Calculated properties

Calculations on orthorhombic BaGa2O4 [#40] with r²SCAN+U yield a density ρ of 5.12 g/cc.
Calculations on tetragonal Ca2NiO4 [#139] with r²SCAN yield a maximum magnetic moment on an individual atom of 0.21 Bohr magnetons, a saturation magnetisation μ_0M_s of 0.03 T, an absolute DOS spin polarization at EF of 50 % and a lowest energy among non-FM spin configurations, referenced to FM of 5 meV per magnetic atom.